Computed values

DFT-r2SCAN gives Ti2PdPt3 (Cmmm) an interband ε2 (3 eV) of 25 and an interband ε2 (5 eV) of 8.5.

r²SCAN+rVV10 gives Sr₂AgAu₃Sb₄ (P-4m2, #115) an interband ε2 (0.5 eV) of 33, an interband ε2 (0.75 eV) of 26, an interband ε2 (1 eV) of 12, an interband ε2 (1.25 eV) of 9.1, an interband ε2 (1.5 eV) of 9.0 and an interband ε2 (2 eV) of 16.

DFT-r2SCAN gives rock-salt HoAs an interband ε2 (3 eV) of 9.4 and an interband ε2 (5 eV) of 9.6.

r²SCAN+rVV10 gives La2PbSe (I41/amd) an interband ε2 (3 eV) of 8.4 and an interband ε2 (5 eV) of 8.3.